Relaxed structures from a DFT study of an N vacancy near the interface of SiO2 on the polar faces of GaN

They can include metastable forms and reference structures, such as a clean host or a free molecule. Learned potentials proposed many of the starting structures, and made any amorphous part.

A periodic cell (Ga79H6N74O73Si33, charge +1), relaxed in r2SCAN:
265
Lattice="11.4786 0 0 -0.4415 11.4701 0 0.483 -0.349 25.1699" pbc="T T T"
N 2.264 8.853 0.323
N 8.469 7.233 0.51
N 5.444 8.078 0.517
N 9.395 4.196 0.689
N 6.259 4.904 0.721
N 3.254 5.781 0.67
N 0.132 6.502 0.7
Ga 4.063 9.41 0.685
N 1.933 0.472 0.837
N 1.039 3.498 0.844
N 7.744 10.425 0.814
N 10.361 1.216 0.907
N 7.202 1.926 0.888
N 4.112 2.711 0.941
N 10.737 9.583 0.854
N 4.567 11.096 0.981
Ga 1.896 7.076 1.244
Ga 8.028 5.447 1.261
Ga 5.022 6.263 1.317
Ga 10.272 7.755 1.268
Ga 7.195 8.611 1.297
Ga 1.061 10.112 1.332
Ga 6.754 0.124 1.433
Ga 8.993 2.441 1.427
Ga 2.8 4.029 1.409
Ga 11.139 4.757 1.359
Ga 3.718 0.894 1.46
Ga 0.611 1.727 1.504
Ga 5.882 3.204 1.514
Ga 9.489 10.925 1.511
N 8.074 5.532 3.245
N 1.945 7.115 3.228
N 10.261 7.808 3.248
N 2.798 4.015 3.348
N 11.173 4.762 3.314
N 5.003 6.348 3.27
N 7.156 8.591 3.256
N 1.109 10.083 3.29
N 6.781 0.146 3.395
N 3.692 0.917 3.418
N 0.613 1.703 3.422
N 8.968 2.465 3.381
N 5.881 3.234 3.428
N 9.456 10.868 3.426
Ga 3.244 5.811 3.934
Ga 0.147 6.565 3.909
Ga 8.5 7.301 3.933
Ga 1.926 0.404 4.013
Ga 10.311 1.204 4.035
Ga 7.208 1.945 4.031
Ga 4.107 2.724 4.036
Ga 1.027 3.508 3.997
Ga 9.395 4.274 3.963
Ga 6.326 5.052 3.97
Ga 5.366 8.146 3.971
Ga 2.484 8.864 3.971
Ga 10.792 9.56 3.96
Ga 7.668 10.346 4
Ga 4.571 11.092 4.009
N 1.018 3.489 5.928
N 9.388 4.273 5.912
N 6.318 5.035 5.918
N 3.25 5.793 5.882
N 0.151 6.55 5.874
N 8.519 7.307 5.895
N 5.448 8.078 5.931
N 2.379 8.855 5.925
N 10.775 9.582 5.907
N 7.662 10.345 5.946
N 1.906 0.404 5.952
N 10.304 1.191 5.977
N 7.192 1.949 5.961
N 4.097 2.727 5.974
N 4.568 11.115 5.966
Ga 11.166 4.758 6.538
Ga 1.927 7.06 6.52
Ga 10.288 7.813 6.544
Ga 6.785 0.158 6.594
Ga 3.666 0.924 6.581
Ga 0.609 1.703 6.589
Ga 8.959 2.481 6.555
Ga 5.878 3.251 6.577
Ga 2.766 4.028 6.569
Ga 8.069 5.537 6.597
Ga 5 6.295 6.59
Ga 7.213 8.572 6.6
Ga 4.136 9.336 6.623
Ga 1.035 10.102 6.606
Ga 9.441 10.845 6.566
N 1.942 7.061 8.446
N 6.783 0.156 8.546
N 3.658 0.921 8.527
N 0.621 1.689 8.542
N 8.938 2.471 8.48
N 5.861 3.249 8.519
N 2.732 4.033 8.506
N 11.154 4.735 8.481
N 5.003 6.29 8.549
N 10.276 7.813 8.497
N 9.451 10.829 8.513
N 8.047 5.527 8.563
N 7.214 8.574 8.559
N 4.144 9.332 8.583
N 1.032 10.107 8.575
Ga 10.283 1.191 9.042
Ga 0.172 6.538 9.022
Ga 4.063 2.75 9.081
Ga 9.387 4.237 9.148
Ga 1.923 0.414 9.249
Ga 7.18 1.966 9.155
Ga 0.99 3.483 9.201
Ga 3.229 5.791 9.198
Ga 8.528 7.298 9.22
Ga 5.477 8.04 9.237
Ga 2.349 8.808 9.17
Ga 10.759 9.557 9.227
Ga 7.691 10.358 9.197
Ga 4.562 11.153 9.152
Ga 6.278 5.004 9.261
N 10.244 1.196 10.921
N 0.23 6.533 10.89
N 3.994 2.776 10.962
N 7.133 1.968 11.103
N 9.365 4.215 11.086
N 3.236 5.781 11.116
N 2.384 8.809 11.115
N 7.748 10.379 11.145
N 4.543 11.167 11.127
N 0.913 3.449 11.221
N 8.52 7.281 11.199
N 1.938 0.418 11.311
N 6.223 4.972 11.272
N 5.493 8.061 11.255
N 10.796 9.496 11.256
Ga 4.139 9.357 11.505
Ga 11.113 4.854 11.631
Ga 6.806 0.172 11.733
Ga 0.449 1.594 11.706
Ga 8.929 2.426 11.696
Ga 5.727 3.133 11.739
Ga 10.358 7.608 11.692
Ga 9.545 10.915 11.71
Ga 3.759 1.064 11.764
Ga 2.729 4.017 11.811
Ga 8.026 5.459 11.789
Ga 1.904 7.009 11.811
Ga 7.278 8.629 11.916
Ga 1.096 10.04 11.932
Ga 4.917 6.28 11.99
O 10.639 6.025 13.096
O 10.923 0.288 13.224
O 4.876 2.035 13.213
H 2.74 3.964 13.335
H 1.694 6.919 13.318
O 6.615 -0.178 13.466
O 8.917 1.972 13.454
O 8.179 5.3 13.578
O 7.388 8.933 13.714
O 1.431 9.717 13.674
O 4.767 6.372 13.817
Si 9.794 0.905 14.284
Si 9.598 5.562 14.273
Si 7.039 10.348 14.437
Si 4.933 2.406 14.819
O 8.451 11.12 14.807
O 6.039 3.611 14.9
O 3.516 10.622 14.941
O 10.1 4.229 15.018
O 3.126 8.055 14.984
Si 2.353 9.474 14.956
Si 3.908 6.649 15.16
O 3.473 2.883 15.322
O 9.605 6.808 15.312
O 2.8 5.458 15.376
O 10.562 1.655 15.494
O 0.948 3.49 15.73
O 6.056 10.224 15.742
O 5.398 1.181 15.753
Si 10.862 3.177 15.975
Si 2.471 3.985 15.959
Si 4.687 11.066 15.978
O 7.366 5.773 16.071
Si 6.757 4.255 16.205
O 1.49 9.6 16.306
Si 8.495 6.896 16.469
O 4.778 6.747 16.571
O 8.121 8.47 16.683
O 7.861 3.212 16.758
O 10.43 9.831 16.839
O 5.6 4.393 17.339
O 10.314 3.29 17.519
O 2.641 4.019 17.548
Si 0.431 9.592 17.489
Si 8.962 9.606 17.485
O 4.125 10.818 17.481
O 8.063 10.935 17.715
Si 5.244 5.886 17.885
O 9.092 6.437 17.905
Si 8.787 3.14 18.095
O 0.489 8.168 18.285
O 0.792 10.814 18.514
O 6.573 6.382 18.728
O 8.537 1.758 18.905
Si 2.712 4.818 18.93
O 4.032 5.768 18.946
Si 4.778 -0.172 19.01
Si 7.926 0.269 19.003
O 9.319 9.157 19.013
O 6.338 0.241 19.105
O 8.33 4.314 19.128
O 1.413 5.767 19.136
Si 8.109 5.923 19.091
O 3.916 1.163 19.333
Si 0.954 7.261 19.544
Si 1.072 -0.147 20.046
O 2.82 3.644 20.022
O 3.929 10.036 19.989
O 2.238 7.978 20.222
O 1.556 1.371 20.323
Si 3.032 2.084 20.349
Si 9.352 10.059 20.356
O 7.969 10.943 20.389
O 8.571 6.579 20.493
O 10.552 11.132 20.456
O 11.204 7.108 20.61
Si 2.761 9.345 20.892
O 1.526 10.382 21.008
Si 9.764 7.328 21.289
O 9.443 8.917 21.481
O 5.529 0.224 21.832
O 3.819 2.151 21.765
O 3.17 8.977 22.437
Ga 6.19 10.561 22.551
Si 4.876 1.41 22.728
O 9.721 6.752 22.832
O 5.773 8.934 23.111
O 1.038 7.641 23.432
O 6.05 2.185 23.528
O 4.948 4.454 23.491
O 11.084 4.564 23.527
O 2.357 5.098 23.522
O 7.918 -0.294 23.588
O 9.853 2.189 23.619
O 8.378 4.333 23.6
O 7.069 6.556 23.551
O 1.263 1.245 23.746
O 4.359 6.914 23.681
Si 2.17 8.72 23.707
O 3.894 0.659 23.838
O 8.342 8.652 23.835
Ga 6.621 3.952 23.942
Ga 0.761 5.891 23.903
Si 8.594 7.064 23.941
Si 5.826 7.554 23.894
O 1.501 10.194 23.864
O 10.02 10.652 23.853
Si 9.818 3.735 24.034
Si 3.817 5.406 24.039
Ga 10.987 0.904 24.11
Si 2.392 0.231 24.242
Si 8.546 10.182 24.243
H 7.633 1.536 25.034
H 1.523 3.079 24.991
H 11.176 9.37 25.009
H 4.691 2.325 25.095

A periodic cell (Ga79H6N74O73Si33, charge +2, net moment 1 μB), relaxed in r2SCAN:
265
Lattice="11.4786 0 0 -0.4415 11.4701 0 0.483 -0.349 25.1699" pbc="T T T"
N 2.268 8.848 0.299
N 8.459 7.219 0.485
Ga 4.1 9.404 0.474
N 4.622 11.211 0.578
N 9.388 4.187 0.694
N 6.253 4.877 0.735
N 3.226 5.741 0.7
N 0.126 6.49 0.691
N 5.425 7.954 0.675
N 1.904 0.457 0.822
N 1.017 3.469 0.84
N 10.727 9.564 0.831
N 7.723 10.351 0.832
N 10.322 1.184 0.9
N 7.213 1.921 0.903
N 4.112 2.73 0.96
Ga 8.02 5.434 1.248
Ga 1.892 7.069 1.214
Ga 10.264 7.737 1.24
Ga 3.715 0.899 1.348
Ga 11.133 4.746 1.342
Ga 7.192 8.544 1.316
Ga 1.052 10.092 1.284
Ga 6.777 0.114 1.398
Ga 8.997 2.437 1.433
Ga 2.763 4.003 1.427
Ga 4.994 6.183 1.373
Ga 0.572 1.702 1.487
Ga 5.887 3.183 1.518
Ga 9.467 10.891 1.492
N 8.069 5.5 3.247
N 1.937 7.07 3.22
N 10.265 7.78 3.235
N 3.692 0.876 3.332
N 11.166 4.728 3.305
N 4.992 6.262 3.319
N 7.189 8.544 3.277
N 1.068 10.069 3.26
N 6.763 0.106 3.353
N 0.603 1.672 3.409
N 8.97 2.437 3.385
N 5.878 3.186 3.433
N 2.777 3.984 3.362
N 9.431 10.844 3.415
Ga 0.123 6.517 3.907
Ga 8.538 7.249 3.95
Ga 1.919 0.382 3.987
Ga 10.307 1.172 4.035
Ga 7.221 1.922 4.027
Ga 4.092 2.704 4.02
Ga 1.009 3.472 4.002
Ga 9.394 4.244 3.967
Ga 6.344 4.979 3.995
Ga 3.224 5.768 3.967
Ga 5.54 7.941 4.037
Ga 2.251 8.782 4.016
Ga 10.747 9.54 3.954
Ga 7.661 10.313 4.002
Ga 4.596 11.229 4.074
N 1.909 0.378 5.928
N 1.011 3.459 5.926
N 9.386 4.246 5.911
N 6.319 4.998 5.933
N 3.243 5.76 5.902
N 0.148 6.522 5.869
N 8.522 7.276 5.902
N 5.45 8.041 5.941
N 2.368 8.826 5.921
N 10.772 9.556 5.898
N 7.654 10.319 5.941
N 10.302 1.161 5.972
N 7.19 1.91 5.951
N 4.09 2.689 5.957
N 4.564 11.095 5.971
Ga 11.162 4.727 6.548
Ga 1.919 7.016 6.543
Ga 6.797 0.132 6.62
Ga 3.647 0.906 6.606
Ga 0.605 1.675 6.591
Ga 8.96 2.454 6.559
Ga 5.874 3.211 6.584
Ga 2.757 3.988 6.581
Ga 8.072 5.504 6.616
Ga 4.993 6.243 6.62
Ga 10.292 7.788 6.556
Ga 7.23 8.549 6.622
Ga 4.132 9.307 6.617
Ga 1.02 10.093 6.621
Ga 9.439 10.82 6.572
N 3.657 0.897 8.533
N 0.623 1.664 8.536
N 8.937 2.448 8.476
N 5.859 3.222 8.517
N 2.731 4.005 8.51
N 11.157 4.711 8.482
N 1.945 7.042 8.452
N 10.28 7.793 8.497
N 9.453 10.804 8.508
N 6.782 0.132 8.552
N 8.048 5.503 8.567
N 5.003 6.266 8.56
N 7.215 8.551 8.562
N 4.144 9.31 8.561
N 1.033 10.088 8.575
Ga 10.285 1.169 9.045
Ga 0.171 6.514 9.03
Ga 4.065 2.727 9.098
Ga 7.182 1.947 9.165
Ga 0.988 3.454 9.219
Ga 9.39 4.214 9.156
Ga 3.226 5.764 9.213
Ga 8.533 7.274 9.23
Ga 5.476 8.022 9.247
Ga 2.353 8.79 9.18
Ga 10.76 9.534 9.243
Ga 7.697 10.336 9.208
Ga 4.56 11.127 9.168
Ga 1.92 0.397 9.273
Ga 6.282 4.976 9.274
N 10.247 1.179 10.914
N 0.239 6.518 10.887
N 4 2.758 10.971
N 7.139 1.953 11.102
N 9.371 4.202 11.086
N 3.238 5.761 11.125
N 2.393 8.795 11.116
N 7.758 10.362 11.142
N 4.548 11.147 11.133
N 0.911 3.425 11.231
N 8.526 7.264 11.192
N 5.498 8.049 11.249
N 1.943 0.406 11.307
N 6.229 4.951 11.27
N 10.803 9.481 11.266
Ga 4.145 9.34 11.535
Ga 11.119 4.841 11.637
Ga 6.817 0.158 11.733
Ga 0.442 1.566 11.749
Ga 8.936 2.413 11.695
Ga 10.364 7.585 11.712
Ga 9.553 10.905 11.715
Ga 3.767 1.049 11.783
Ga 5.733 3.116 11.759
Ga 2.729 3.995 11.822
Ga 8.031 5.445 11.794
Ga 1.907 6.995 11.818
Ga 7.288 8.61 11.916
Ga 1.107 10.031 11.938
Ga 4.926 6.262 11.989
O 10.634 6.051 13.073
O 10.98 0.336 13.206
O 4.9 2.03 13.217
H 2.747 3.93 13.343
H 1.684 6.927 13.322
O 8.937 1.972 13.449
O 6.209 11.275 13.461
O 8.188 5.308 13.579
O 7.427 8.916 13.704
O 1.468 9.762 13.675
O 4.811 6.383 13.803
Si 9.832 0.922 14.281
Si 9.61 5.579 14.268
Si 7.089 10.335 14.426
Si 4.973 2.421 14.826
O 8.516 11.102 14.754
O 6.064 3.64 14.874
O 3.16 8.076 14.921
O 3.569 10.64 14.934
O 10.149 4.237 14.958
Si 2.397 9.501 14.952
Si 3.936 6.672 15.136
O 3.516 2.897 15.331
O 2.83 5.476 15.324
O 9.636 6.824 15.299
O 10.584 1.675 15.493
O 5.457 1.194 15.745
O 0.988 3.496 15.677
O 6.113 10.224 15.728
Si 10.901 3.205 15.947
Si 2.5 4.011 15.928
O 7.374 5.845 16.043
Si 4.75 11.075 15.968
Si 6.78 4.317 16.17
O 1.546 9.609 16.306
O 4.789 6.79 16.547
Si 8.521 6.949 16.451
O 7.909 3.298 16.708
O 8.182 8.527 16.656
O 10.485 9.894 16.825
O 5.621 4.442 17.304
O 10.356 3.364 17.481
O 2.636 4.088 17.514
Si 0.473 9.608 17.483
Si 9.014 9.664 17.474
O 4.218 10.807 17.472
O 8.095 10.981 17.674
Si 5.266 5.932 17.862
O 9.111 6.486 17.887
Si 8.825 3.209 18.052
O 0.492 8.165 18.245
O 0.87 10.796 18.534
O 6.592 6.427 18.705
O 8.578 1.824 18.833
Si 2.733 4.869 18.903
O 4.05 5.82 18.918
Si 4.864 -0.163 18.994
Si 7.995 0.329 18.98
O 9.388 9.216 18.999
O 6.402 0.299 19.134
O 8.357 4.365 19.101
Si 8.127 5.97 19.069
O 1.434 5.801 19.16
O 3.963 1.164 19.265
Si 0.968 7.302 19.528
O 2.873 3.674 19.965
O 4.022 10.056 19.983
Si 1.164 -0.128 20.053
O 2.248 8.056 20.169
O 1.616 1.411 20.28
Si 3.092 2.111 20.257
Si 9.414 10.119 20.349
O 8.119 11.078 20.332
O 8.586 6.621 20.475
O 10.674 11.117 20.514
O 11.226 7.158 20.612
Si 2.844 9.379 20.87
O 1.669 10.475 21.039
Si 9.773 7.384 21.264
O 9.453 8.963 21.474
O 3.929 2.204 21.648
O 5.345 0.037 22.244
O 3.197 8.9 22.41
Si 4.812 1.473 22.746
O 9.707 6.788 22.816
O 1.014 7.653 23.44
O 6.07 2.154 23.543
O 4.896 4.345 23.55
O 11.057 4.562 23.525
O 2.319 5.062 23.547
O 7.016 6.558 23.545
O 9.758 2.194 23.636
O 8.357 4.389 23.63
O 7.88 -0.246 23.724
O 1.124 1.229 23.74
O 4.357 6.821 23.712
Si 2.172 8.718 23.659
Ga 5.696 10.854 23.689
O 8.21 8.635 23.801
O 5.474 9.023 23.783
O 1.571 10.222 23.818
O 3.715 0.996 23.914
Ga 6.611 3.925 23.946
Ga 0.734 5.895 23.877
Si 8.561 7.059 23.907
O 9.967 10.599 23.855
Si 9.79 3.742 24.034
Ga 10.866 0.872 24.085
Si 3.783 5.334 24.065
Si 5.785 7.471 24.056
Si 2.307 0.286 24.224
Si 8.485 10.148 24.234
H 7.682 1.543 25.046
H 1.506 3.061 24.985
H 11.146 9.346 24.985
H 4.662 2.394 25.112

A periodic cell (Ga79H6N74O73Si33, charge +3), relaxed in r2SCAN:
265
Lattice="11.4786 0 0 -0.4415 11.4701 0 0.483 -0.349 25.1699" pbc="T T T"
N 2.275 8.852 0.262
N 8.459 7.231 0.475
Ga 4.098 9.436 0.492
N 5.435 7.993 0.599
N 9.388 4.189 0.665
N 6.258 4.871 0.709
N 3.249 5.758 0.66
N 0.131 6.497 0.663
N 1.923 0.457 0.827
N 1.035 3.482 0.825
N 10.726 9.575 0.826
N 7.721 10.401 0.806
N 10.351 1.207 0.881
N 7.189 1.892 0.874
N 4.107 2.685 0.938
Ga 8.024 5.437 1.227
Ga 1.901 7.076 1.17
Ga 10.272 7.745 1.22
Ga 11.138 4.75 1.315
Ga 5.016 6.208 1.317
Ga 7.195 8.581 1.276
Ga 1.058 10.095 1.268
Ga 8.989 2.435 1.396
Ga 2.788 4.014 1.395
N 4.526 10.964 1.372
Ga 6.763 0.105 1.458
Ga 3.685 0.887 1.478
Ga 0.595 1.716 1.484
Ga 5.88 3.177 1.498
Ga 9.478 10.92 1.478
N 8.08 5.53 3.228
N 1.944 7.099 3.189
N 10.288 7.808 3.22
N 7.221 8.588 3.247
N 2.783 4.047 3.335
N 11.174 4.75 3.281
N 5.007 6.29 3.277
N 1.06 10.119 3.252
N 6.856 0.196 3.41
N 3.637 1.011 3.43
N 0.604 1.707 3.406
N 8.99 2.482 3.354
N 5.881 3.208 3.418
N 9.435 10.883 3.401
Ga 0.118 6.519 3.896
Ga 8.579 7.269 3.935
Ga 5.087 -0.035 4.006
Ga 1.901 0.428 4.031
Ga 10.311 1.214 4.029
Ga 7.266 1.991 4.047
Ga 1.021 3.506 3.992
Ga 9.409 4.273 3.954
Ga 6.364 4.981 3.978
Ga 3.235 5.813 3.956
Ga 10.722 9.581 3.951
Ga 7.682 10.356 4.027
Ga 4.083 2.799 4.053
Ga 5.721 7.825 4.08
Ga 2.033 8.755 4.069
N 1.018 3.492 5.918
N 9.393 4.276 5.9
N 6.325 5.034 5.917
N 3.251 5.795 5.89
N 0.157 6.551 5.856
N 8.527 7.306 5.888
N 5.463 8.067 5.921
N 2.366 8.852 5.91
N 10.775 9.584 5.894
N 4.568 11.122 5.898
N 1.899 0.406 5.955
N 10.303 1.194 5.967
N 7.197 1.957 5.964
N 4.099 2.74 5.98
N 7.667 10.343 5.954
Ga 6.799 0.165 6.607
Ga 3.653 0.938 6.593
Ga 0.601 1.714 6.605
Ga 8.968 2.487 6.572
Ga 5.882 3.25 6.602
Ga 2.756 4.023 6.595
Ga 11.166 4.754 6.55
Ga 8.079 5.532 6.614
Ga 4.995 6.264 6.629
Ga 1.923 7.032 6.557
Ga 10.298 7.815 6.559
Ga 7.25 8.581 6.639
Ga 4.142 9.35 6.583
Ga 1.012 10.13 6.646
Ga 9.447 10.856 6.585
N 6.781 0.158 8.539
N 3.661 0.922 8.52
N 0.623 1.693 8.544
N 8.941 2.474 8.484
N 5.863 3.254 8.527
N 2.729 4.035 8.516
N 11.158 4.737 8.481
N 1.944 7.066 8.456
N 10.28 7.817 8.495
N 4.147 9.336 8.527
N 9.457 10.831 8.515
N 8.049 5.529 8.564
N 5.004 6.292 8.559
N 7.217 8.575 8.568
N 1.033 10.11 8.585
Ga 0.169 6.538 9.041
Ga 10.287 1.195 9.06
Ga 4.065 2.753 9.098
Ga 7.182 1.97 9.17
Ga 0.987 3.482 9.233
Ga 9.391 4.24 9.165
Ga 3.228 5.788 9.224
Ga 8.535 7.296 9.241
Ga 5.473 8.049 9.249
Ga 2.36 8.815 9.18
Ga 7.696 10.365 9.213
Ga 4.561 11.151 9.162
Ga 1.924 0.424 9.278
Ga 6.284 5.004 9.286
Ga 10.758 9.555 9.257
N 10.244 1.199 10.926
N 0.234 6.537 10.897
N 3.995 2.778 10.969
N 7.135 1.971 11.105
N 9.369 4.221 11.092
N 3.237 5.783 11.128
N 2.397 8.815 11.113
N 7.753 10.383 11.146
N 4.545 11.168 11.122
N 0.909 3.446 11.239
N 8.524 7.283 11.2
N 5.492 8.068 11.249
N 1.941 0.424 11.313
N 6.226 4.974 11.278
N 10.798 9.497 11.268
Ga 4.145 9.365 11.544
Ga 6.811 0.177 11.742
Ga 8.931 2.432 11.706
Ga 11.116 4.859 11.652
Ga 10.361 7.602 11.727
Ga 9.548 10.922 11.725
Ga 3.765 1.069 11.785
Ga 0.44 1.585 11.756
Ga 5.728 3.135 11.76
Ga 2.729 4.016 11.829
Ga 8.028 5.463 11.805
Ga 1.907 7.015 11.824
Ga 7.282 8.629 11.922
Ga 1.103 10.046 11.939
Ga 4.919 6.281 12.004
O 10.629 6.055 13.092
O 10.957 0.333 13.218
O 4.886 2.032 13.211
H 2.751 3.962 13.35
H 1.687 6.932 13.327
O 8.912 1.97 13.454
O 6.168 11.26 13.461
O 8.184 5.304 13.586
O 7.403 8.918 13.713
O 1.446 9.728 13.67
O 4.777 6.379 13.818
Si 9.805 0.919 14.291
Si 9.602 5.573 14.284
Si 7.054 10.334 14.437
Si 4.946 2.412 14.824
O 8.478 11.107 14.766
O 6.045 3.623 14.885
O 3.543 10.62 14.921
O 10.13 4.232 14.986
O 3.127 8.054 14.963
Si 2.37 9.481 14.953
Si 3.913 6.654 15.163
O 3.484 2.88 15.32
O 9.616 6.814 15.32
O 2.813 5.455 15.372
O 10.559 1.665 15.503
O 5.425 1.183 15.741
O 0.963 3.486 15.723
O 6.078 10.224 15.743
Si 10.875 3.19 15.973
Si 2.483 3.984 15.961
Si 4.707 11.069 15.966
O 7.367 5.795 16.063
Si 6.76 4.274 16.193
O 1.512 9.617 16.301
Si 8.496 6.912 16.471
O 4.779 6.766 16.568
O 7.871 3.237 16.741
O 8.131 8.487 16.675
O 10.444 9.84 16.814
O 5.6 4.409 17.323
O 10.321 3.325 17.509
Si 0.438 9.588 17.471
Si 8.98 9.621 17.471
O 4.135 10.83 17.465
O 2.648 4.015 17.55
O 8.081 10.951 17.692
Si 5.244 5.899 17.879
O 9.089 6.454 17.908
Si 8.793 3.161 18.081
O 0.49 8.151 18.245
O 0.796 10.794 18.517
O 6.569 6.395 18.726
O 8.548 1.776 18.882
Si 2.722 4.821 18.927
O 4.031 5.782 18.941
Si 4.801 -0.17 18.992
Si 7.945 0.286 18.981
O 9.353 9.178 19
O 6.355 0.251 19.099
O 8.326 4.325 19.124
O 1.415 5.759 19.144
Si 8.101 5.931 19.084
O 3.933 1.154 19.35
Si 0.948 7.258 19.513
Si 1.086 -0.138 20.036
O 2.854 3.652 20.028
O 3.963 10.02 19.961
O 2.22 7.996 20.197
O 1.549 1.391 20.292
Si 3.028 2.085 20.331
Si 9.366 10.079 20.342
O 8.002 10.975 20.363
O 8.557 6.587 20.493
O 10.582 11.128 20.49
O 11.2 7.12 20.589
Si 2.773 9.355 20.846
O 1.577 10.428 21.007
Si 9.76 7.348 21.254
O 9.428 8.93 21.471
O 5.473 0.175 21.84
O 3.774 2.127 21.786
O 3.188 8.966 22.401
Si 4.846 1.394 22.717
Ga 6.066 10.554 22.691
O 9.722 6.773 22.815
O 1.028 7.633 23.389
O 6.044 2.14 23.518
O 4.938 4.404 23.494
O 11.072 4.552 23.502
O 2.345 5.078 23.518
O 7.04 6.599 23.497
O 7.885 -0.292 23.587
O 9.821 2.179 23.614
O 8.36 4.349 23.592
Si 2.16 8.713 23.645
O 1.261 1.241 23.74
O 4.366 6.875 23.665
O 5.564 9.094 23.668
Ga 0.745 5.886 23.842
O 8.267 8.66 23.8
O 1.491 10.185 23.841
O 3.912 0.621 23.873
Ga 6.617 3.904 23.91
Si 8.581 7.076 23.897
O 9.995 10.645 23.854
Si 9.802 3.732 24.004
Si 3.809 5.368 24.018
Si 5.803 7.511 23.997
Ga 10.978 0.901 24.07
Si 2.384 0.219 24.224
Si 8.52 10.179 24.226
H 7.624 1.503 25.019
H 1.527 3.061 24.972
H 11.158 9.364 24.981
H 4.68 2.304 25.091
